DFT results

(010)-oriented W3B surface [Cmcm] by DFT (r2SCAN) => specific surface energy 3.09 J/m²